Task: estimate the r2SCAN+U+rVV10 result for CoHPO₃·H₂O (Pca2₁).
Answer: magnetization M 0.00 μ_B/atom

Task: estimate the r2SCAN+U result for potassium ferrite (KFeO₂) (Immm).
Answer: magnetization M 0.00 μ_B/atom

Task: estimate the r2SCAN result for Ni2PbSi (Pbcm).
Answer: magnetization M 0.00 μ_B/atom

Task: estimate the r2SCAN0 result for KLu₃F₁₀ (Fm3̄m).
Answer: magnetization M 0.00 μ_B/atom

Task: estimate the r2SCAN result for Al2Te3 (Cc).
Answer: magnetization M 0.00 μ_B/atom

Q: What does r2SCAN give for NaBaAlH₆ (F4̄3m)?
A: The magnetization M is 0.00 μ_B/atom.

Task: estimate the r2SCAN result for SrCa3O4 (Pm-3m).
Answer: magnetization M 0.00 μ_B/atom

Task: estimate the r2SCAN+U+rVV10 result for K₃CoBr₅ (Pnma).
Answer: magnetization M 0.00 μ_B/atom

Q: What does r2SCAN give for RbHTeO₃ (P1̄)?
A: The magnetization M is 0.00 μ_B/atom.

Task: estimate the HSE06 result for ScVO₃ (Ibca) (remark: the magnetic order is undecided).
Answer: magnetization M 0.40 μ_B/atom

Q: What does r2SCAN+rVV10 give for CaAgSb (P6₃/mmc)?
A: The magnetization M is 0.00 μ_B/atom.

Task: estimate the r2SCAN+rVV10 result for Cs3AlTe3 (P21/c).
Answer: magnetization M 0.00 μ_B/atom

Q: What does r2SCAN give for Ba₃Sb₂O₈ (R3̄m)?
A: The magnetization M is 0.00 μ_B/atom.

Q: What does r2SCAN give for Ba2CdRuO6 (Fm-3m)?
A: The magnetization M is 0.20 μ_B/atom.

Q: What does r2SCAN give for Fe₉Ge (C2/m)?
A: The magnetization M is 2.29 μ_B/atom.

Task: estimate the r2SCAN result for MoZnAl₂ (I4̄m2).
Answer: magnetization M 0.00 μ_B/atom

Q: What does r2SCAN give for alpha-DyAl₃ (remark: 4f moments left out)?
A: The magnetization M is 0.00 μ_B/atom.

Q: What does r2SCAN+rVV10 give for La3SnSi (Cmmm)?
A: The magnetization M is 0.00 μ_B/atom.

Task: estimate the r2SCAN result for TbTiSi (P4/nmm) (remark: 4f moments left out).
Answer: magnetization M 0.07 μ_B/atom

Task: estimate the r2SCAN+rVV10 result for (NH₄)₂(H₃PO₄)(SO₄) (Pc).
Answer: magnetization M 0.00 μ_B/atom

Q: What does r2SCAN give for CsGdS4 (P4/nbm)?
A: The magnetization M is 0.00 μ_B/atom.

Q: What does r2SCAN0 give for KBaP₃O₉·3H₂O (P1̄)?
A: The magnetization M is 0.00 μ_B/atom.

Task: estimate the r2SCAN result for TaCoNi2 (Pmmn).
Answer: magnetization M 0.00 μ_B/atom

Q: What does r2SCAN give for B2 MnNi (Pm3̄m)?
A: The magnetization M is 2.40 μ_B/atom.